* thermal ALD of Rh on Rh(111) from [RhCl(CO)2]2, then O2, then CH3OH, doses: 10 Pa for 2 s then 100 Pa for 10 s then 100 Pa for 10 s, with 5 s purges: a mean-field microkinetic model on r2SCAN+rVV10//rev-vdW-DF2 (worse than guessing on published processes) (remark: this model missed its lab check; the model has no sink for the precursor's carbon, so any that stays limits growth; the slab's lower magnetic state isn't used; unlimited, CVD-like growth from an endless supply of gas) net areal density of Rh atoms added per cycle at 400 °C 22 atoms/nm²